When CaMgCd4 (space group C2/m) is calculated with r2SCAN, the unscreened free-electron (Drude) plasma energy is 6.32 eV, the smallest principal value of unscreened ħω_p is 6.19 eV, the lowest bulk plasmon energy is 8.55 eV, the plasmonic quality factor −ε1/ε2 at 633 nm is 0.95, the opaque-surface solar absorptance α_sol is 23 % and the T_vis of a 10 nm film is 24 %.
We ran r2SCAN+rVV10 on BaZn3Sb3 (space group P63/m) and found that its C_abs/V of a small sphere in water (400–700 nm) is 7.3 μm²/μm³ and its C_abs/V of a small sphere in water (700–1350 nm) is 8.1 μm²/μm³.